Computed values

compound, space group, case, method, remark, surface energy γ [J m-2]
AlAu8, C2/m, "(100) surface plane, 4.4 Å thick", r²SCAN, -, 1.1
Fe2Nb2O7, C2/m, "(010) surface, 12.1 Å film", r²SCAN, -, 0.5
AlSiP3, Pnma, "(100) surface, 11.7 Å film", WC, doubtful: it includes the strain energy of another functional's geometry, 1.0
CuPdBaSb2, P4/nmm, "(100) surface plane, 9.3 Å thick", PBEsol, -, 0.8
TlY2RbS4, P-6m2, "(11-20) surface plane, 10.0 Å thick", MACE-MPA-0 (machine-learned potential), -, 0.6
NiRuWSi3, R3m, "(11-20) surface plane, 5.8 Å thick", BEEF-vdW, doubtful: it includes the strain energy of another functional's geometry, 1.9
Ba3Zn4Ge2, C2/m, "(110) surface, 12.4 Å film", r²SCAN, -, 0.8
ordered Ba0.5Ca0.5, P4/nmm, "(100) surface plane, 7.0 Å thick", PBEsol, -, 0.4